DFT results

Compound; Space group; System; Method; Result; expt.
scandium nickel borocarbide; I4/mmm; (100) slab, 8.4 Å film; vdW-DF3-opt2; D(E) averaged from about 0.2 eV below to about 0.2 eV above E_F 0.581 states/eV per atom; -
Mg3Sc4Hf; P4/mmm; neutral Sc vacancy (VSc) (next to 8 Mg and 4 Sc), 32-atom cell; r²SCAN; D(E) averaged from about 0.4 eV below to about 0.4 eV above E_F 1.023 states/eV per atom; -
silicon(IV) oxide; Cmc21; substitutional N impurity at the O site (NO) (site 2 of 5), 1 in 16; HSE; "calculated largest energy gap near the Fermi level 3.473 eV; calculated energy separation between the highest filled and lowest empty states 2.932 eV; total spin moment per cell 1 Bohr magnetons; largest single-site spin moment (m_max) 0.614 Bohr magnetons"; undoped SiO2 (quartz, P3121): band gap 9.0 eV (approximate)
La2RuPt3As4; P-4m2; neutral La vacancy, 30-atom cell; GGA-PBEsol; D(E) averaged from about 0.4 eV below to about 0.4 eV above E_F 0.562 states/eV per atom; -